First-principles data

HSE06 on r2SCAN geometries predicts that an O atom (bonded to 2 In and 1 Ga at 1.82 to 2.09 Å) in amorphous In-Ga-Zn oxide (In:Ga:Zn = 3:1:1) (defect-free, quenched sample 7) (remark: such values missed their lab check; a learned potential made the glass) has a quadrupole coupling C_Q of ¹⁷O of 5.35 MHz.
DFT (PBEsol) predicts that a 6-atom Ti cluster on β-Si3N4(10-10) with 4.5 NH2 and 4.5 NH per nm² (lowest form found, unreacted with the surface) (remark: the same calculation in r2SCAN+rVV10 missed its lab check; may include a change of the surface itself; rests on an intact structure that is metastable against reacting with the surface) has a binding energy per atom against isolated adatoms (positive if bound) of 2.06 eV, an energy to detach one atom as an isolated adatom of 2.31 eV, an energy per atom relative to the bulk metal of 1.93 eV, a binding energy per atom against free atoms (positive if bound) of 3.89 eV, an energy to split into adsorbed clusters of 4 and 2 atoms of 2.24 eV and an energy to split into adsorbed clusters of 3 and 3 atoms of 2.35 eV.
PBEsol ΔSCF on r2SCAN+rVV10 geometries predicts that an O atom (in C9H22O4V; bonded to C and V; one of 3 alike) of the adsorbed product of the step O-H* + VO(OiPr)3 → O-V(OH)(OiPr)3* on low-cristobalite SiO2 (101) facet terminated by single silanols at 4.9/nm² (surface coverage 0.61 nm⁻²) (remark: its lab check passed, but had no case like this; the product may have lower forms) has a core-level O 1s binding energy (from the vacuum level of the adsorbate-free surface, calibrated to one measured line) of 537.26 eV and a core-level O 1s binding-energy shift (relative to the substrate's own line) of -0.68 eV.
r2SCAN+rVV10 gives antipolar orthorhombic HfO2 (Pbca) with Y substituting 12.5% of cation sites and 3.12% compensating O-site vacancies, dopants ordered plane by plane into adjacent cation planes perpendicular to the polar phase's c axis (Hf28Y4O62 periodic cell, no epitaxial constraint, relaxed lattice) an effective coordination number of Y of 6.7, a mean bond length of Y of 2.299 Å, an effective coordination number of Hf of 6.6, a mean bond length of Hf of 2.127 Å, an effective coordination number of O of 3.4 and a mean bond length of O of 2.139 Å.
DFT (r2SCAN) predicts that an O atom (bonded to 2 In and 1 Ga at 1.86 to 2.18 Å) in amorphous mixed oxide of indium, gallium and zinc in the atomic proportions 2:3:1 (quenched structure 7, no defects) (remark: such values missed their lab check; a learned potential made the glass) has a quadrupole coupling C_Q of ¹⁷O of 5.06 MHz and a field-gradient asymmetry η of 0.10.
rev-vdW-DF2 gives solid Os(C14H20Si2) (C14H20Si2 has SMILES C[Si](C)(c1ccc[cH-]1)[Si](C)(C)[c-]1cccc1) (crystal of discrete molecules packed in P21/c, 4 f.u. in the primitive cell) a density of 2.026 g/cm³ and a lattice constant along the unique axis of 8.375 Å.
r2SCAN on r2SCAN+rVV10 geometries predicts that a Si atom (bonded to 4 F, and to O of the surface) of intact adsorbed SiF4 on HfO2(001) (monoclinic, fluorinated, bridging F: 7.6 nm⁻²) (surface coverage 0.95 nm⁻²) (remark: one of several forms of this termination; the surface is metastable, as it has a lower form; at best metastable, as a reacted form is lower) has a Bader charge of Si (ground state) of 3.27 e, a Bader charge of Si (with the core hole, counting its charge) of 3.54 e and an adsorbate's gain of Bader electrons with the core hole (which overstates the charge transfer) of 0.29.
optB86b-vdW on r2SCAN geometries predicts that niobium diffusing by the vacancy mechanism in tetragonal CuAl2 in I4/mcm, #140 (Al-substitutional, in a pair with V_Al, rich limits at Δμi = 0 or zero vacancy formation energy, whichever is reached first, without other compounds) (remark: the same calculation in r2SCAN missed its lab check; diffusion in real samples may be far faster) has an activation energy of diffusion with equilibrium vacancies (Cu-rich) of 1.83 eV and an activation energy of diffusion with equilibrium vacancies (Al-rich) of 2.07 eV.
HISS gives oxygen vacancy with 2 incorporated fluorine atoms near the interface of monoclinic HfO2(001) on amorphous SiO2 (5.9 Å from interface 1, on the monoclinic HfO2 side) (remark: one site in one model; its depth differs with its charge; the same calculation in HSE06 missed its lab check) a transition level above valence band of monoclinic HfO2 (+1/0) of 2.01 eV, a transition level above valence band of monoclinic HfO2 (0/-1) of 6.38 eV and a transition level above valence band of monoclinic HfO2 (-1/-2) of 6.45 eV.
r2SCAN+rVV10 predicts that ZnO:Li (layered hexagonal, planarity enforced, Li = 8.33% of cations, compensating V_O = 4.17% of O sites) (fully relaxed, single Zn44Li4O46 SQS) (remark: not checked against measurements) has an energy relative to the wurtzite phase of 75.1 meV per formula unit.
r2SCAN+rVV10 on rev-vdW-DF2 geometries predicts that an ordered monolayer of the aminosilane C10H17NSi (O-H* + R-SiMe2(NMe2) → O-SiMe2R* + HNMe2, R = phenyl) on OH-terminated 4H-SiC(0001), one OH per outermost Si atom (1-molecule cell, 2.04 molecules/nm²) (remark: not checked against measurements; on the hexagonally stacked one of this polytype's two terraces; the reference surface relaxed to a lower form) has a reaction energy per molecule (from the uncoated surface and the gas, negative if favourable) of -0.61 eV.
binary-encounter-Bethe (BEB) theory on G0W0 levels//ωB97X-D3(BJ) predicts that gaseous ZrCl4(py) (name: tetrachloro(pyridine)zirconium) (remark: not checked against measurements) has a peak total electron-impact ionization cross section of 31.0 Å² and an electron energy at the peak of the ionization cross section of 71 eV.
TASK predicts that substitutional N on an O site near the amorphous Al2O3/amorphous InGaZn4O7 interface (0.8 Å deep in the a-Al2O3 layer measured from interface 1, bonded to 2 Al and 1 Zn) (remark: one site in one model; the same calculation in HSE06 missed its lab check) has a transition level above valence band of amorphous InGaZn4O7 (0/-1) of 1.32 eV.
hybrid DFT (HSE06) gives an oxygen monovacancy paired with interstitial hydrogen in tetragonal ZrSiO4 in I41/amd, #141 (charge 0, spin 1/2, about Cs symmetry, nucleus: Zr with 7 O at 2.09 to 2.30 Å and 1 H at 2.36 Å, 3.76 Å from the atom with the most spin) (remark: hardly checked against measurements for such a metal; this charge is never the stable one; the orbital term is left out, and may be large; the isotropic part lacks core polarization) an axial ⁹¹Zr hyperfine coupling b (A∥ = a + 2b) of 6.60 MHz.
HSE06 on r2SCAN geometries gives an In atom (neighbours O at 2.11, 2.15, 2.21 and 2.32 Å; H at 1.80 Å; nearest metal Zn at 3.01 Å; 1.8 Å from the defect) at an O vacancy holding two H (charge 0; as two H on metals; the missing O was bonded to 1 In and 3 Zn; nearest metals Zn at 1.9 Å, Zn at 2.0 Å, In at 2.1 Å, Zn at 2.7 Å and Zn at 2.9 Å) in amorphous InZnO_x (In/Zn = 1/2) (remark: such values missed their lab check, which had only other elements; a learned potential made the glass) a quadrupole coupling C_Q of ¹¹⁵In of -288 MHz and a field-gradient asymmetry η of 0.41.
r2SCAN ΔSCF on r2SCAN+rVV10 geometries predicts that an O atom (bonded to C, and to Si of the surface) of intact adsorbed dicobalt hexacarbonyl tert-butylacetylene on clean NiSi(010) (Pnma setting, b the shortest axis) (surface coverage 0.44 nm⁻²) (remark: not checked against measurements; the thin slab distorts; the surface is metastable, as it has a lower form; partly dissociated, with a bond stretched by over 18%; a bond of the surface opens) has a core-level O 1s binding-energy shift (relative to O bonded to C in gaseous CCTBA, after adding the adsorbate-free surface's work function) of -2.43 eV, an initial-state part of the O 1s shift (relative to O bonded to C in gaseous CCTBA, after adding the adsorbate-free surface's work function) of -0.08 eV and a final-state (screening) part of the O 1s shift (relative to O bonded to C in gaseous CCTBA, after adding the adsorbate-free surface's work function) of -2.35 eV.
DFT (r2SCAN) predicts that an O atom (bonded to 3 In; to 4 In without the defect; 3.02 Å from the defect) at an O vacancy (charge 0; the missing O was bonded to 4 In; nearest metals In at 1.9 Å, In at 2.1 Å, In at 2.3 Å, In at 2.8 Å and In at 3.9 Å) in amorphous In2O3 (remark: such values missed their lab check; a learned potential made the glass; the structure isn't a minimum in HSE06; it may ionize in a larger cell) has a quadrupole coupling C_Q of ¹⁷O of 4.77 MHz and a field-gradient asymmetry η of 0.22.
DFT (r2SCAN) predicts that a rhenium substitutional on titanium in cubic TiC in Fm-3m, #225 (chemical potentials bounded by the elemental phases or spontaneous vacancy formation, competing compounds not considered) (remark: not checked against measurements) has a solution energy (Ti-rich, Re from bulk Re) of 0.72 eV and a solution energy (C-rich, Re from bulk Re) of -0.08 eV.
DFT (r2SCAN) gives near-interfacial V_O defect with one H atom added, a-Al2O3 on a-SiO2 (at a depth of 2.1 Å in amorphous Al2O3 from interface 1) (remark: one site in one model; the glass itself may hold the carrier; the defect moves or rebonds away from this site; includes a wider rearrangement of the stack; the same calculation in HSE06 missed its lab check) a transition level above valence band of amorphous Al2O3 (+1/-1) of 3.44 eV.
r2SCAN with a full core hole gives an O atom (neighbours Ga at 1.86 Å (which has 4 O), Zn at 2.04 Å (4 O), Zn at 2.12 Å (4 O), In at 2.34 Å (6 O)) in underdense amorphous InGaZnO4 of density 4.75 g/cm³ (undefected host, quenched structure no. 8, broadening width 1 eV, energies corrected to reproduce the experimental peak in ZnO) (remark: not checked against measurements; a learned potential made the glass) a peak cross-section of the O K-edge absorption (1st of 3 peaks) of 0.77 Mb, a peak cross-section of the O K-edge absorption (2nd of 3 peaks) of 1.21 Mb and a peak cross-section of the O K-edge absorption (3rd of 3 peaks) of 0.48 Mb.
r2SCAN ΔSCF on r2SCAN+rVV10 geometries gives a C atom (in C11H24N3Zr; bonded to 3 H and N; one of 6 alike) of reacted ZrCp(NMe2)3 (turned into C11H24N3Zr (with H from the slab, on O)) on surface-hydroxylated anatase TiO2(001) (4.7 OH_t/nm²) (surface coverage 0.78 nm⁻²) (remark: its lab check passed, but had no case like this; the real surface's full reconstruction is left out; other products may be lower) a core-level C 1s binding energy (from the vacuum level of the adsorbate-free surface, calibrated to one measured line) of 290.66 eV.
HISS predicts that substitutional aluminum paired with substitutional sulfur in diamond-cubic Ge in Fd-3m, #227 (net spin moment: 0 μB for charge +1, 1 μB for charge 0) (remark: from an extrapolated curve; such barriers missed their lab check, and real ones can be far lower) has a classical capture barrier from the configuration-coordinate curves (electron capture at charge +1) of 0.38 eV.
r2SCAN+rVV10 gives ZrCp(NMe2)3 adsorbed on GaN(0001), with NH2 on three in four of the top Ga atoms and NH3 on the rest (coverage 0.95 per nm², intact) (remark: the slab has an unscreened polarization field) a deformation energy of the surface of 0.01 eV, a deformation energy of the adsorbate of 0.09 eV, an interaction energy of the deformed adsorbate and surface of -0.86 eV and a nonlocal dispersion term of the adsorption energy of -0.63 eV.
binary-encounter-Bethe (BEB) theory on G0W0 levels//ωB97X-D3(BJ) predicts that gaseous CClI2 (name: chlorodiiodomethyl radical) (remark: not checked against measurements) has an electron-impact ionization rate coefficient (Maxwellian electrons, kT = 2 eV) of 8.2e-16 m³/s, an electron-impact ionization rate coefficient (Maxwellian electrons, kT = 3 eV) of 5.7e-15 m³/s, an electron-impact ionization rate coefficient (Maxwellian electrons, kT = 5 eV) of 3.2e-14 m³/s and an electron-impact ionization rate coefficient (Maxwellian electrons, kT = 10 eV) of 1.4e-13 m³/s.
DD-PBE0 predicts that N_O in amorphous In-Ga oxide (In:Ga = 1:5) (mean of the values at the individual sites) (remark: a learned potential made the glass; not checked against measurements, and a related check on crystals missed) has a reaction energy of filling the O vacancy (negative if favourable) (from ½N2, charge 0 when empty and -1 when filled, Fermi level at the conduction band minimum) of -1.09 eV.
DFT (r2SCAN) gives interstitial oxygen paired with an aluminum monovacancy in orthorhombic Al6Re in Cmcm, #63 (vacancy on the 8f Al site, in a hole beside the vacant site) (remark: not checked against measurements) a formation energy relative to that of another arrangement of the same pair of -0.10 eV, a formation energy relative to that of O's most stable site (extreme Al-rich limit, where a native defect costs no energy) of 1.50 eV, a formation energy relative to that of O's most stable site (extreme Re-rich limit, where a native defect costs no energy) of 1.05 eV and a formation energy relative to that of O's most stable site (chemical potentials midway between their two extremes) of 1.27 eV.
DFT (r2SCAN) gives a Ga atom (neighbours O at 1.82, 1.84, 1.85 and 1.88 Å; nearest metal In at 3.09 Å) in amorphous mixed oxide of indium, gallium and zinc in the atomic proportions 4:1:1 (quenched structure 5, no defects) (remark: not checked against measurements; a learned potential made the glass) an initial-state Ga 1s binding-energy shift (relative to its element's mean in the defect-free film) of 0.05 eV.
HSE06 ΔSCF on r2SCAN geometries predicts that a silicon substitutional on boron paired with a boron monovacancy in h-BN in P63/mmc, #194 (at the measured lattice, charge 0, atom: Si with 3 N at 1.78 to 1.85 Å and 1 B at 2.00 Å, part of the defect) (remark: such values missed their lab check; the frozen core may make Si's shifts 10 to 20% too large) has a core-level Si 2p binding-energy shift (relative to Si on B's site at charge +1) of -1.86 eV.
DFT (r2SCAN) predicts that W-doped Σ11 (332)[1-10] symmetric tilt grain boundary in fcc Cu (Cu substitutional site, 1.1 Å off the boundary plane, 1 solute/1.20 nm²) (remark: this method missed its lab check) has a segregation energy from a substitutional site in bulk Cu (negative if bound) of -0.06 eV.
r2SCAN+rVV10 predicts that CO adsorbed on a free monolayer of MoSe2 (coverage 0.66 per nm², intact) has a net Bader charge on the adsorbate of -0.01 e and a vacuum level shift on adsorption of -0.01 eV.
optB88-vdW//rev-vdW-DF2 predicts that the reaction CH3CH* → CH3* + CH* on Rh(100) (remark: the same calculation in rev-vdW-DF2 missed its lab check) has an activation barrier from the adsorbed reactant of 0.96 eV.
PW6B95-D3(BJ)//ωB97X-D3(BJ) (ωB97X-V for some structures) gives the product complex of the gas-phase protolysis Co(CH2CHCH2)(CO)3 + CH3CH(CH3)OH → Co(CH3CH(CH3)O)(CO)3 + CH3CHCH2 (multiplicity: singlet) (remark: not checked against measurements) an enthalpy at 298 K relative to the separated reactants of 23.5 kJ/mol.